First-principles data

formula; case; theory; remark; quadrupole coupling C_Q of ⁶⁷Zn [MHz]; field-gradient asymmetry η
amorphous-phase InGaZnO4; "Zn atom (bonded to 5 O; 3.03 Å from the defect) at an O vacancy holding two H (charge +2; as one H on metal and a hydroxyl; the missing O was bonded to 3 In and 1 Zn; nearest metals Zn at 1.7 Å, In at 2.2 Å, In at 2.3 Å, In at 2.5 Å and Zn at 3.0 Å)"; DFT (r2SCAN); "such values missed their lab check; a learned potential made the glass"; 21.3; 0.53